Calculated properties

| Crystal | Space group | System | Functional | Average DOS within approximately ±0.4 eV of the Fermi level [states/eV per atom] |
|---|---|---|---|---|
| Mg2TiIr5B2 | P4/mbm, tetragonal | Ta on the Ti site (TaTi), 1 in 4 | hybrid DFT (HSE06) | 0.145 |